One impact of a neutral 14.3 eV Xe atom on bare Pt(111) (incident at 45° from the normal, on a line that passes 1.59 Å from Pt at the top and 1.69 Å from Pt at the top, slab at 0 K, depths below the host's highest atom, negative above it) was studied in r2SCAN molecular dynamics (remark: one trajectory, not a mean), where its nearest-neighbor distance d_NN of the projectile at 1.3 fs equals 4.43 Å, its nearest-neighbor distance d_NN of the projectile at 16.5 fs equals 3.90 Å, its nearest-neighbor distance d_NN of the projectile at 30.6 fs equals 3.46 Å, its nearest-neighbor distance d_NN of the projectile at 44.8 fs equals 3.10 Å, its nearest-neighbor distance d_NN of the projectile at 59.1 fs equals 2.65 Å and its nearest-neighbor distance d_NN of the projectile at 74 fs equals 2.21 Å.